Simulation summary

With r2SCAN meta-GGA, we obtain for PbLa3VO8 (Cmcm) an average Pb Bader charge of 1.32 e, an average La Bader charge of 2.16 e, an average V Bader charge of 2.22 e and an average O Bader charge of -1.25 e.
With r2SCAN+U+rVV10, we obtain for Mn4SiO4(TeO3)Cl2 (P21/m) an average Mn Bader charge of 1.54 e, an average Si Bader charge of 3.31 e, an average O Bader charge of -1.47 e, an average Te Bader charge of 2.32 e and an average Cl Bader charge of -0.75 e.